Computed values

pristine Ir(111), Cl atom (bonded to W; Cl-W 2.31 Å) of intact adsorbed WCl6, adsorbate coverage of 0.98 per nm² by RPBE ΔSCF on r2SCAN+rVV10 geometries (remark: its lab check passed, but had no case like this; at best metastable, as a reacted form is lower) → Cl 2p3/2 core-level binding energy (CLBE, Fermi-level reference, aligned to one measured peak) 197.94 eV
clean m-HfO$_{2}$($\bar{1}$11), Cl atom (in Cl3Si; bonded to Si) of the adsorbed product of the step SiCl3* → SiCl2* + Cl* (earlier: Si2Cl6 dissociates at its bond to SiCl3; SiCl3 = trichlorosilyl), adsorbate coverage of 0.76 per nm² by PBEsol ΔSCF on r2SCAN+rVV10 geometries (remark: its lab check passed, but had no case like this; the product may have lower forms) → Cl 2p3/2 binding energy (referenced to the vacuum level of the adsorbate-free surface, calibrated to one measured line) 204.29 eV
pristine Rh(111), Cl atom (bonded to W, and to 2 Rh of the surface; one of 2 alike) of intact adsorbed WCl5, adsorbate coverage of 1.01 per nm² by PBEsol ΔSCF on r2SCAN+rVV10 geometries (remark: its lab check passed, but had no case like this; includes a rearrangement of the slab; may be in another magnetic state; at best metastable, as a reacted form is lower) → Cl 2p3/2 core-level binding energy (CLBE, Fermi-level reference, aligned to one measured peak) 198.80 eV
bare (10$\bar{1}$0) face of GaN, Cl atom (bonded to Al) of intact adsorbed AlCl3, adsorbate coverage of 1.01 per nm² by HSE06 ΔSCF on r2SCAN+rVV10 geometries (remark: its lab check passed, but had no case like this; at best metastable, as a reacted form is lower) → Cl 2p3/2 binding energy (referenced to the vacuum level of the adsorbate-free surface, calibrated to one measured line) 204.04 eV
clean m-ZrO$_{2}$($\bar{1}$11), Cl atom (bonded to Ta; Cl-Ta 2.32 Å) of intact adsorbed TaCl5, adsorbate coverage of 0.75 per nm² by PBEsol ΔSCF on r2SCAN+rVV10 geometries (remark: its lab check passed, but had no case like this) → Cl 2p3/2 binding energy (referenced to the vacuum level of the adsorbate-free surface, calibrated to one measured line) 203.66 eV
Cl/Si$_{0.5}$Ge$_{0.5}$(100)-(2×1) with two Cl per dimer, one on each atom, surface Cl atom (bonded to Al of the adsorbate; 2.2 Å above the adsorbate-free surface's top heavy atom) beside reacted AlEt3 (split into C4H10AlCl (with Cl from the slab, with no bond to the surface) and C2H5 (on Si)), adsorbate coverage of 0.82 per nm² by PBEsol ΔSCF on r2SCAN+rVV10 geometries (remark: its lab check passed, but had no case like this; one random arrangement of the alloy; other products may be lower) → Cl 2p3/2 binding energy (referenced to the vacuum level of the adsorbate-free surface, calibrated to one measured line) 203.64 eV
pristine Al(111), Cl atom (bonded to Si; one of 4 alike) of intact adsorbed Si2Cl6, adsorbate coverage of 0.91 per nm² by r2SCAN ΔSCF on r2SCAN+rVV10 geometries (remark: its lab check passed, but had no case like this; partly dissociated, with a bond stretched by over 18%; at best metastable, as a reacted form is lower; a charge-transfer final state, so the main line may lie higher) → Cl 2p3/2 core-level binding energy (CLBE, Fermi-level reference, aligned to one measured peak) 199.97 eV
pristine Mo(110), Cl atom (in Cl3OW; bonded to W, and to 2 Mo of the surface) of reacted WOCl4 (split into Cl3OW (on Mo) and Cl (on Mo)), adsorbate coverage of 0.89 per nm² by r2SCAN ΔSCF on r2SCAN+rVV10 geometries (remark: its lab check passed, but had no case like this; other products may be lower) → Cl 2p3/2 core-level binding energy (CLBE, Fermi-level reference, aligned to one measured peak) 199.76 eV